Simulation summary

| formula | space group | case | theory | remark | result |
|---|---|---|---|---|---|
| RbO2 | C2/c | - | LDA | - | density of states within about 0.2 eV of the Fermi level 1.648 states/eV per atom |
| AgSc2Zr2(110) slab | I4/mmm | 6.7 Å thick layer | v2-sregTM | - | density of states within about 0.2 eV of the Fermi level 1.270 states/eV per atom |
| FeNbS5 | P21/m | ultrathin sheet, 2-layer stack | HSE06 | doubtful: the cells may be in different spin or electronic states, so their differences needn't come from the stated change | density of states within about 0.2 eV of the Fermi level 0.096 states/eV per atom; spin polarisation near the Fermi level 14.61 %; largest spin moment on one atom 2.369 μB |
| AuZr8(110) slab | I4/mmm | 13.5 Å thick layer | HISS | - | density of states within about 0.2 eV of the Fermi level 1.025 states/eV per atom |
| Fe6Ge6Mg(10-11) slab | P6/mmm | 3.8 Å thick layer | PBEsol | - | density of states within about 0.2 eV of the Fermi level 0.636 states/eV per atom; spin polarisation near the Fermi level -27.29 %; largest spin moment on one atom 2.171 μB |
| HfP2Pd2(11-20) slab | P-3m1 | 3.9 Å thick layer | HSE06 | - | density of states within about 0.2 eV of the Fermi level 0.291 states/eV per atom |
| Mg4Ag5Bi | P4/mmm | - | r2SCAN | - | density of states within about 0.2 eV of the Fermi level 0.324 states/eV per atom |
| Au3Yb(001) slab | Pmmn | 15.6 Å thick layer | PBEsol | doubtful | density of states within about 0.2 eV of the Fermi level 3.067 states/eV per atom |
| Mo2Ru5 | R-3m | (0001) surface, 15.5 Å film | r2SCAN+D3(BJ)-ATM+SOC | - | density of states within about 0.2 eV of the Fermi level 1.094 states/eV per atom |
| L21-AlNi2Ti(110) slab | - | 4.1 Å thick layer | PBEsol | - | density of states within about 0.2 eV of the Fermi level 1.132 states/eV per atom |
| AlAu2Ti5(100) slab | I4/mmm | 6.0 Å thick layer | HSEsol | - | density of states within about 0.2 eV of the Fermi level 0.579 states/eV per atom |
| Ga2HfPt4Y | P-6m2 | - | PBEsol | - | density of states within about 0.2 eV of the Fermi level 0.489 states/eV per atom; shear modulus (Hill average) 56.88 GPa; Young's modulus (Hill average) 153.2 GPa; elastic constant C11 257.7 GPa; elastic constant C12 157.0 GPa; elastic constant C13 108.5 GPa |
| Ba2SnGe | Amm2 | (010) surface, 7.7 Å film | LDA | - | density of states within about 0.2 eV of the Fermi level 0.911 states/eV per atom |
| Ag5Al | P-3m1 | - | r2SCAN+SOC | - | density of states within about 0.2 eV of the Fermi level 0.254 states/eV per atom |
| CuFe2Zr3(101) slab | P4/mmm | 8.9 Å thick layer | WC | - | density of states within about 0.2 eV of the Fermi level 0.927 states/eV per atom |
| InRu3Sc2(100) slab | Cmmm | 8.8 Å thick layer | LDA (VWN) | - | density of states within about 0.2 eV of the Fermi level 1.123 states/eV per atom |
| selenium(111) slab | Pm-3m | 16.1 Å thick layer | HSE06 | doubtful | density of states within about 0.2 eV of the Fermi level 0.457 states/eV per atom |
| Mn2Co3Si | Cmmm | (010) surface, 11.9 Å film | r2SCAN | - | density of states within about 0.2 eV of the Fermi level 0.399 states/eV per atom; spin polarisation near the Fermi level 42.77 %; largest spin moment on one atom 3.731 μB |
| CoGe2Nb | P4/nmm | - | PBEsol | - | density of states within about 0.2 eV of the Fermi level 0.551 states/eV per atom |
| Ag3AlZn3(0001) slab | P63/m | 11.1 Å thick layer | PBEsol | doubtful | density of states within about 0.2 eV of the Fermi level 0.239 states/eV per atom |
| Hf3Rh2Ta(110) slab | P4/mmm | 9.2 Å thick layer | r2SCAN+SOC | - | density of states within about 0.2 eV of the Fermi level 0.660 states/eV per atom |
| SrAu4ZnIn | I-4m2 | (100) surface, 3.5 Å film | r2SCAN | doubtful | density of states within about 0.2 eV of the Fermi level 0.321 states/eV per atom |
| Li2N2U(11-20) slab | P-3m1 | 6.9 Å thick layer | mBEEF | - | density of states within about 0.2 eV of the Fermi level 0.429 states/eV per atom; spin polarisation near the Fermi level 98.58 %; largest spin moment on one atom 1.929 μB |
| CoCuRu | - | (10-10) thin film, approximately 9 Å thick, with Pd on the outermost Cu sites | PBEsol | - | density of states within about 0.2 eV of the Fermi level 1.271 states/eV per atom; spin polarisation near the Fermi level -0.09 %; largest spin moment on one atom 1.712 μB |